DFT results

rhombohedral perovskite Br₃CsGe / r²SCAN+rVV10 shifted to the HSE06 gap / refractive index at 589 nm (E ⊥ c) 2.59 / refractive index at 589 nm for light polarized along c 2.53
Yb2Se3 [Fddd] / r²SCAN+rVV10 / avg. Bader charge (Yb) 1.75 e / avg. Bader charge (Se) -1.17 e
Y5Co2Te2 [Cmcm] / r²SCAN+rVV10 / modulus of the Co atomic spin moment with SO coupling 1.40 μ_B / total spin moment (SOC included) 0.11 μB per formula unit
monoclinic Mn₂Te₄V [C2/m] / r²SCAN / DOS at E_F with SOC 0.40 per eV per atom
triclinic C₂H₆N₁₀ [P-1] / r²SCAN+rVV10 / 2p orbital population per C atom (occupied states) 2.2 / occupied C 2p band center relative to the valence band maximum -6.28 eV / 1s orbital population per H atom (occupied states) 0.5 / occupied H 1s band center relative to the valence band maximum -7.69 eV / 2p orbital population per N atom (occupied states) 3.5 / occupied N 2p band center relative to the valence band maximum -4.89 eV
orthorhombic AcCuN₄Th₂ [Cmcm] / HSE06 / calculated smallest valence-to-conduction band separation at the same k-point 1.83 eV / bandgap calculated with spin–orbit coupling (SOC) 1.52 eV / calculated E_g^dir (with SOC) 1.82 eV
cubic CrRuSiV [F-43m], ruthenium-99 Mössbauer spectra / r²SCAN / ruthenium isomer shift referenced to metallic ruthenium -0.17 mm/s / Ru quadrupole coupling constant 0.00 mm/s
rhombohedral C₂₁H₃₀AuF₆Sb [R3] / r²SCAN+rVV10 / valence-band separation E_v1 − E_v2 0.00 eV
tetragonal AgAl₃Y [I4mm] / r²SCAN / mean Bader atomic volume of yttrium 17.1 Å^3 / mean Bader atomic volume of silver 31.3 Å^3 / mean Bader atomic volume of aluminum 16.5 Å^3
tetragonal InPdPt₂ [I-4m2] / r²SCAN / interband contribution to ε_2 at 3 eV 12 / interband contribution to ε_2 at 5 eV 5.5
monoclinic As₃S₂TeY₆ [C2/m] / r²SCAN / formation energy -1.93 eV/atom
monoclinic ordered Rb₁.₅Na₀.₅PuSe₃ [C2/m] / HSE06 / calculated smallest valence-to-conduction band separation at the same k-point 1.53 eV
monoclinic As₂Mg₃O₈ [P2₁/c] / HSE06 / calculated bandgap energy 5.98 eV
BaCaAl4O8 [Imm2] / r²SCAN / second-order elastic constant C11 164 GPa / second-order elastic constant C12 48.0 GPa / second-order elastic constant C13 52.1 GPa / second-order elastic constant C22 205 GPa / second-order elastic constant C23 64.8 GPa / second-order elastic constant C33 165 GPa
rhombohedral BiBr₆Yb [R3] / r²SCAN+rVV10 / mean Bader atomic volume of ytterbium 14.7 Å^3 / mean Bader atomic volume of bismuth 21.8 Å^3 / mean Bader atomic volume of bromine 38.6 Å^3
Zr2ZnN [R-3m] / r²SCAN / ħω_p 3.93 eV / r.m.s. Fermi speed 4.70 ×10⁵ m/s / interconnect figure of merit ρλ 15.7 ×10⁻¹⁶ Ω m² / smallest principal plasma frequency 3.40 eV / largest intraband plasma frequency 4.16 eV / ρ × λ (best axis) 13.9 ×10⁻¹⁶ Ω m²